Computed values

Crystal & Case & Functional & Remark & Result \\
\hline
gaseous NbO2Br & name: bromodioxoniobium & r2SCAN-D4//ωB97X-D3(BJ) & not checked against measurements & vertical ionization potential 10.58 eV; ionization energy (adiabatic) 10.37 eV; vertical electron affinity (VEA) 2.25 eV; AEA 2.46 eV; VDE (anion) 2.59 eV \\
gaseous CoCp(CO)(PH3) & name: carbonyl(cyclopentadienyl)(phosphine)cobalt & PBE0-D3(BJ)//ωB97X-D3(BJ) & not checked against measurements; the double hybrid and the other functionals disagree & vertical ionization potential 6.56 eV; ionization energy (adiabatic) 6.20 eV; AEA 0.41 eV \\